When the (100) Mg2IrSi2 surface [No. 127] (thickness t = 12.4 Å) is calculated with MACE-MPA-0 (machine-learned potential), the surface energy γ is 1.19 J/m².
We ran DFT-r2SCAN on the (100) SrNiSi3 surface [No. 107] (thickness t = 8.3 Å) and found that its surface energy γ is 0.96 J/m².